First-principles data

amorphous SiO<sub>2</sub> surface with an OH density of 4.1 nm⁻², reaction O-H* + RuO4 → O-RuO3(OH)* at a full inhibitor layer of butyl(dimethylamino)dimethylsilane (bound by SiMe2(nBu)(NMe2) + H* → SiC6H15* + C2H7N; 2.1 per nm²), less one molecule per cell,, simulation cell cross-section 1.45 nm² / rev-vdW-DF2//r2SCAN+rVV10 (remark: not checked against measurements; one patch of a glass that a learned potential made; the slab has a lower form) / E<sub>TS</sub> relative to the separated reactants 1.02 eV / E<sub>TS</sub> − E<sub>IS</sub>, with the adsorbed state as initial state (IS) 1.40 eV / inhibitor-induced shift in transition-state energy (inhibited minus uninhibited surface, each at its best site) 0.31 eV / reaction energy from the separated reactants to the adsorbed products 0.90 eV
amorphous Al2O3 with 7.2 OH per nm², carrying the product of O-H* + Ru(EtCp)2 → O-Ru(EtCp)* + EtCpH, reaction Ru(EtCp)* + H2 → RuH* + EtCpH, 1.11 nm² cell / optB88-vdW//r2SCAN+rVV10 (remark: not checked against measurements; a lower path may exist; a structure isn't fully relaxed; one patch of a glass that a learned potential made; the reference surface relaxed to a lower form; the slab has a lower form) / E<sub>TS</sub> relative to the separated reactants 1.08 eV
pristine W(110), reaction Hf(NMe2)4 → C8H23HfN4* + H* (by C-H scission; Hf(NMe2)4 = tetrakis(dimethylamido)hafnium) at a full inhibitor layer of trichloro(propyl)silane (bound by Si(nPr)Cl3 → SiC3H7* + 3 Cl*; 1.3 per nm²), simulation cell cross-section 1.48 nm² / rev-vdW-DF2//r2SCAN+rVV10 (remark: not checked against measurements; the inhibitors move aside, over an unknown barrier) / E<sub>TS</sub> relative to the separated reactants -0.30 eV / E<sub>TS</sub> − E<sub>IS</sub>, with the adsorbed state as initial state (IS) 0.86 eV / inhibitor-induced shift in transition-state energy (inhibited minus uninhibited surface, each at its best site) 2.74 eV / reaction energy from the separated reactants to the adsorbed products -0.74 eV
pristine Ru(0001), reaction Hf(NMe2)4 → C8H23HfN4* + H* (by C-H scission; Hf(NMe2)4 = tetrakis(dimethylamido)hafnium) at a full inhibitor layer of 3-hexyne (bound by hexyne → C6H9* + ½ H2; 3.2 per nm²), simulation cell cross-section 1.57 nm² / rev-vdW-DF2//r2SCAN+rVV10 (remark: not checked against measurements) / E<sub>TS</sub> relative to the separated reactants 1.26 eV / E<sub>TS</sub> − E<sub>IS</sub>, with the adsorbed state as initial state (IS) 2.00 eV / inhibitor-induced shift in transition-state energy (inhibited minus uninhibited surface, each at its best site) 4.09 eV
pristine Cu(111), reaction [C6H6N]* + HfCpCl3 → Cl* + [C6H6N]Hf(C5H5)Cl2 (HfCpCl3 = trichloro(cyclopentadienyl)hafnium) at a full inhibitor layer of aniline (bound by aniline → C6H6N* + ½ H2; 5.4 per nm²), simulation cell cross-section 1.48 nm² / r2SCAN+rVV10 (remark: not checked against measurements; a surface atom is drawn up, over an unknown barrier; an inhibitor lifts off the surface, over an unknown barrier; from a constrained structure, not a true saddle; includes a rearrangement of the surface; the top may be a constrained point on the way into the layer; the true top may be higher) / E<sub>TS</sub> relative to the separated reactants 1.57 eV / E<sub>TS</sub> − E<sub>IS</sub>, with the adsorbed state as initial state (IS) 2.04 eV
bare TiN(100) surface, reaction [C2H5O]* + HfCl4 → Cl* + [C2H5O]HfCl3 at a full inhibitor layer of ethanol (bound by EtOH → C2H5O* + ½ H2; 6.7 per nm²), less one molecule per cell,, simulation cell cross-section 1.78 nm² / r2SCAN+rVV10 (remark: not checked against measurements; from a constrained structure, not a true saddle; the constraint may raise the top; the products lie above the transition state) / E<sub>TS</sub> relative to the separated reactants -0.37 eV
pristine Mo(110), reaction [C2H5O]* + HfCl4 → Cl* + [C2H5O]HfCl3 at a full inhibitor layer of ethanol (bound by EtOH → C2H5O* + ½ H2; 5.9 per nm²), simulation cell cross-section 1.54 nm² / r2SCAN+rVV10 (remark: not checked against measurements; the top may be a constrained point on the way into the layer) / E<sub>TS</sub> relative to the separated reactants 0.38 eV
a-Si<sub>3</sub>N<sub>4</sub> with 4.3 NH<sub>2</sub>/nm² and 4.3 NH/nm², reaction [C5HF6O2]* + Hf(NMe2)4 → NMe2* + [C5HF6O2]Hf(NMe2)3 (Hf(NMe2)4 = tetrakis(dimethylamido)hafnium) at a full inhibitor layer of hexafluoroacetylacetone (enol) (bound by Hhfac + NH2* → C5HO2F6* + NH3; 1.7 per nm²), less one molecule per cell,, simulation cell cross-section 1.16 nm² / rev-vdW-DF2//r2SCAN+rVV10 (remark: not checked against measurements; from a constrained structure, not a true saddle; its edge-sharing tetrahedra may be unusually reactive; one patch of a glass that a learned potential made; the slab has a lower form) / E<sub>TS</sub> relative to the separated reactants 1.64 eV / E<sub>TS</sub> − E<sub>IS</sub>, with the adsorbed state as initial state (IS) 2.55 eV